Simulation summary

Formula	Symmetry	Case	Method	Result
AuSbTe2	Cmmm	-	DFT-r2SCAN	unit-cell parameter a 5.971 Å; b 8.473 Å; c-axis lattice parameter 4.279 Å
Ga5In3Se4S4	No. 156	I_Se (site 4 of 4), substitution level 1/12	r²SCAN+D3(BJ)	unit-cell parameter a 3.785 Å; c-axis lattice parameter 32.37 Å; mean dopant-site bond length (CN = 3) 2.782 Å; ΔV_atom/V_atom 1.366 %
CdYbGe	No. 157	Hg_Cd, substitution level 1/9	DFT-r2SCAN	unit-cell parameter a 7.266 Å; c-axis lattice parameter 4.370 Å; mean dopant-site bond length (CN = 12) 3.158 Å; ΔV_atom/V_atom 0.091 %
ZrIrPdAl	F-43m	-	DFT-r2SCAN	unit-cell parameter a 6.377 Å; density ρ 10.68 g cm⁻³; nearest-neighbor distance averaged over all atoms 2.761 Å; shortest interatomic distance d_min 2.761 Å